Within AM05, a neutral Br interstitial in CsMgBr3 (space group P6_3/mmc) (relative to the pure elements, supercell of 30 atoms) (remark: doubtful: it includes the strain energy of another functional's geometry) is found to have a formation energy of 1.34 eV. Within SevenNet-l3i5 (machine-learned potential), the (101) surface of Ti3Ru2 (space group P4/mmm) (9.0 Å film) is found to have a surface energy γ of 2.08 J/m2. La2Ir4CuP3 (space group P-4m2) was studied in r²SCAN-L, where its D(E) averaged from about 0.4 eV below to about 0.4 eV above EF equals 0.429 states/eV per atom. Ba3Ni2O6 (space group I4/mmm) was studied in r2SCAN meta-GGA, where its D(E) averaged from about 0.4 eV below to about 0.4 eV above EF equals 0.533 states/eV per atom, its spin polarization around the Fermi energy equals 25.88 % and its max. atomic spin moment ms equals 0.954 Bohr magnetons.